Computed values

Task: estimate the r2SCAN meta-GGA result for a complex of a S-for-N substitution and a S-for-N substitution (S<sub>N</sub>–S<sub>N</sub>) in 2H-aluminum nitride.
Answer: transition level above valence band (+2/+1) 4.13 eV, transition level above valence band (+1/0) 4.61 eV and transition level above valence band (0/-1) 4.92 eV